## amorphous In-Ga-Zn-O (In:Ga:Zn = 1:3:6), Zn atom (neighbours O at 1.91, 1.93, 2.07 and 2.11 Å; nearest metal Zn at 2.88 Å; 6.22 Å from the defect) at an O vacancy holding one H (charge 0; as H on metal; the missing O was bonded to 1 In, 1 Ga and 2 Zn; nearest metals Ga at 1.9 Å, Zn at 2.0 Å, Zn at 2.3 Å, In at 2.8 Å and Ga at 3.6 Å)
LAK on r2SCAN geometries results
remark: not checked against measurements; a learned potential made the glass; it may ionize in a larger cell; the isotropic part lacks core polarization; this form is never the stable one in HSE06
isotropic ⁶⁷Zn hyperfine coupling: 27.6 MHz
principal ⁶⁷Zn hyperfine value (smallest in size): 25.6 MHz
principal ⁶⁷Zn hyperfine value (middle in size): 26.3 MHz
principal ⁶⁷Zn hyperfine value (largest in size): 30.9 MHz

## amorphous gallium-zinc oxide (1:1 Ga:Zn), Zn atom (neighbours O at 1.92, 2.09 and 2.27 Å; nearest metal Zn at 2.65 Å; 3.43 Å from the defect) with the most spin in its sphere at an O vacancy holding one H (charge 0; as H on metal; the missing O was bonded to 2 Ga and 1 Zn; nearest metals Ga at 1.9 Å, Ga at 2.0 Å, Zn at 3.4 Å, Ga at 3.7 Å and Ga at 3.7 Å)
LAK on r2SCAN geometries results
remark: not checked against measurements; a learned potential made the glass; the isotropic part lacks core polarization; this form is never the stable one in HSE06
isotropic ⁶⁷Zn hyperfine coupling: 736 MHz
principal ⁶⁷Zn hyperfine value (smallest in size): 724 MHz
principal ⁶⁷Zn hyperfine value (middle in size): 725 MHz
principal ⁶⁷Zn hyperfine value (largest in size): 759 MHz

## amorphous gallium-zinc oxide (1:2 Ga:Zn), Zn atom (neighbours O at 1.97, 2.07 and 2.08 Å; nearest metal Ga at 2.85 Å; 3.69 Å from the defect) with the most spin in its sphere at an O vacancy holding one H (charge 0; as H on metal; the missing O was bonded to 1 Ga and 3 Zn; nearest metals Ga at 1.7 Å, Zn at 2.0 Å, Zn at 2.8 Å, Zn at 3.1 Å and Ga at 3.5 Å)
r²SCAN results
remark: not checked against measurements; a learned potential made the glass; the structure isn't a minimum in HSE06; it may ionize in a larger cell; the isotropic part lacks core polarization; this form is never the stable one in HSE06
isotropic ⁶⁷Zn hyperfine coupling: 697 MHz
principal ⁶⁷Zn hyperfine value (smallest in size): 688 MHz
principal ⁶⁷Zn hyperfine value (middle in size): 689 MHz
principal ⁶⁷Zn hyperfine value (largest in size): 714 MHz

## amorphous indium-zinc oxide (1:2 In:Zn), Zn atom (neighbours O at 1.87, 2.00 and 2.03 Å; nearest metal Zn at 2.75 Å; 1.94 Å from the defect) with the most spin in its sphere at an O vacancy with one H 2.7 Å away (charge 0; as H on metal; the missing O was bonded to 1 In and 3 Zn; the metals nearest to the vacant site are Zn at 1.8 Å, Zn at 1.9 Å, Zn at 1.9 Å, In at 2.6 Å and In at 2.9 Å)
LAK on r2SCAN geometries results
remark: not checked against measurements; a learned potential made the glass; it may ionize in a larger cell; the isotropic part lacks core polarization; this form is never the stable one in HSE06
isotropic ⁶⁷Zn hyperfine coupling: 307 MHz
principal ⁶⁷Zn hyperfine value (smallest in size): 295 MHz
principal ⁶⁷Zn hyperfine value (middle in size): 297 MHz
principal ⁶⁷Zn hyperfine value (largest in size): 329 MHz

## amorphous In-Ga-Zn-O (In:Ga:Zn = 2:1:2), Zn atom (neighbours O at 1.90 and 1.99 Å; H at 1.69 Å; nearest metal In at 2.77 Å; 1.69 Å from the defect) at an O vacancy holding one H (charge 0; as H on metal; the missing O was bonded to 2 In and 1 Zn; nearest metals Zn at 1.8 Å, In at 2.2 Å, In at 2.3 Å, Zn at 2.9 Å and Ga at 3.5 Å)
r²SCAN results
remark: not checked against measurements; a learned potential made the glass; it may ionize in a larger cell; the isotropic part lacks core polarization; this form is never the stable one in HSE06
isotropic ⁶⁷Zn hyperfine coupling: 244 MHz
principal ⁶⁷Zn hyperfine value (smallest in size): 232 MHz
principal ⁶⁷Zn hyperfine value (middle in size): 234 MHz
principal ⁶⁷Zn hyperfine value (largest in size): 267 MHz

## amorphous In-Ga-Zn-O (In:Ga:Zn = 5:1:6), Zn atom (neighbours O at 1.94, 1.99 and 2.02 Å; H at 1.58 Å; nearest metal In at 2.95 Å; 1.58 Å from the defect) at an O vacancy holding one H (charge 0; as H on metal; the missing O was bonded to 2 In and 2 Zn; nearest metals In at 1.7 Å, In at 2.1 Å, Zn at 2.5 Å, Zn at 2.7 Å and Zn at 2.9 Å)
LAK on r2SCAN geometries results
remark: not checked against measurements; a learned potential made the glass; it may ionize in a larger cell; the isotropic part lacks core polarization; this form is never the stable one in HSE06
isotropic ⁶⁷Zn hyperfine coupling: 66.4 MHz
principal ⁶⁷Zn hyperfine value (smallest in size): 63.6 MHz
principal ⁶⁷Zn hyperfine value (middle in size): 63.7 MHz
principal ⁶⁷Zn hyperfine value (largest in size): 72.0 MHz

## low-density amorphous structure of InGaZnO4 at 5.24 grams per cubic centimetre, Zn atom (neighbours O at 1.91, 1.95 and 2.13 Å; H at 1.68 Å; nearest metal Zn at 2.85 Å; 1.68 Å from the defect) at an O vacancy holding one H (charge 0; as H on metal; the missing O was bonded to 1 In and 2 Zn; nearest metals Zn at 1.6 Å, Zn at 2.0 Å, In at 2.1 Å, Zn at 3.8 Å and In at 4.0 Å)
LAK on r2SCAN geometries results
remark: not checked against measurements; a learned potential made the glass; it may ionize in a larger cell; the isotropic part lacks core polarization; this form is never the stable one in HSE06
isotropic ⁶⁷Zn hyperfine coupling: 84.3 MHz
principal ⁶⁷Zn hyperfine value (smallest in size): 80.0 MHz
principal ⁶⁷Zn hyperfine value (middle in size): 80.9 MHz
principal ⁶⁷Zn hyperfine value (largest in size): 92.1 MHz